Computed values

| formula | system | functional | remark | solute segregation energy to the energetically preferred site from a substitutional site in bulk NiSi (negative if bound) [eV] |
|---|---|---|---|---|
| Si-site Sb at the (101) twin boundary in NiSi (MnP structure type) | A = 1.01 nm² per solute | r2SCAN meta-GGA | not checked against measurements | -0.77 |